Computed values

When ScAsS3 [Pnma, orthorhombic] is calculated with r2SCAN+rVV10, the mean electron mass is 0.53 electron masses.
When CsK5I6 [C2/m] is calculated with r2SCAN+rVV10, the mean electron mass is 0.35 electron masses.
When K4ThMo4O16 [I41/a, tetragonal] is calculated with r²SCAN, the mean electron mass is 2.80 electron masses.
We ran r2SCAN+U on PrCrO3 [Pnma, orthorhombic] and found that its mean electron mass is 1.10 electron masses.
When C8H4Cl2N2 [C2/c] is calculated with r2SCAN+rVV10, the mean electron mass is 4.30 electron masses.
When Cs2AgF3 [C2/c] is calculated with r²SCAN, the mean electron mass is 0.67 electron masses.
When Cs2CaMgP2 [P-4m2, tetragonal] is calculated with r2SCAN+rVV10, the mean electron mass is 0.43 electron masses.
We ran r2SCAN+rVV10 on Na2CdSe2 [P3m1, trigonal] and found that its mean electron mass is 0.15 electron masses.
We ran r²SCAN on BaLaMnN4 [P21/m] and found that its mean electron mass is 1.70 electron masses.
We ran r2SCAN+rVV10 on RhAsCl2 [P3m1] and found that its mean electron mass is 0.67 electron masses.
When Sr3Al3TaSi2O14 [P321] is calculated with r²SCAN, the mean electron mass is 3.30 electron masses.
We ran r2SCAN+rVV10 on KNaIn2Br4 [P2/m] and found that its mean electron mass is 0.66 electron masses.
We ran r2SCAN+rVV10 on C10H16CuIN4S2 [C2/c, monoclinic] and found that its mean electron mass is 3.20 electron masses.
We ran r²SCAN on Rb2PbZr3O8 [R3m] and found that its mean electron mass is 2.60 electron masses.
We ran r2SCAN+U+rVV10 on Cs2KMoCl6 [Fm-3m, cubic] and found that its mean electron mass is 1.40 electron masses.
When Cu2ZnHfS4 [I-42m, tetragonal] is calculated with r²SCAN, the mean electron mass is 0.92 electron masses.
When Tl2B12H12 [Fm-3, cubic] is calculated with r²SCAN, the mean electron mass is 0.92 electron masses.
When BaZn3ScGaO7 [P63mc, hexagonal] is calculated with r²SCAN, the mean electron mass is 0.36 electron masses.
When Li7P3S11 [P-1, triclinic] is calculated with r²SCAN, the mean electron mass is 1.80 electron masses.
We ran r2SCAN+U on HgCdNiF6 [P-31c, trigonal] and found that its mean electron mass is 0.49 electron masses.
We ran r2SCAN+rVV10 on C16H12FeN8 [C2/c, monoclinic] and found that its mean electron mass is 5.20 electron masses.
We ran r2SCAN+rVV10 on RbYSe2 [R-3m, rhombohedral] and found that its mean electron mass is 0.54 electron masses.
When ordered Rb1.5K0.5TeO3 [P-3m1, trigonal] is calculated with r²SCAN, the mean electron mass is 1.30 electron masses.
When Li5NbO5 [C2/m] is calculated with r²SCAN, the mean electron mass is 1.20 electron masses.
When MgMnTe4 [P21/c] is calculated with r2SCAN+rVV10, the mean electron mass is 0.99 electron masses.
We ran r²SCAN on Zn3In2O6 [P1, triclinic] and found that its mean electron mass is 0.21 electron masses.
We ran r2SCAN+rVV10 on Y2GeTe4 [C2/m, monoclinic] and found that its mean electron mass is 0.38 electron masses.
We ran r2SCAN+rVV10 on Rb3SmTm2S6 [C2/m, monoclinic] and found that its mean electron mass is 0.54 electron masses.
When FeN2F2 [C2/m, monoclinic] is calculated with r2SCAN+rVV10, the mean electron mass is 41.00 electron masses.
When MgSeO3 [Pnma, orthorhombic] is calculated with r²SCAN, the mean electron mass is 1.30 electron masses.
We ran r2SCAN+rVV10 on Ac2Te2S [Cmc21, orthorhombic] and found that its mean electron mass is 0.50 electron masses.
When EuSc(BO3)2 [R-3, rhombohedral] is calculated with r²SCAN, the mean electron mass is 11.00 electron masses.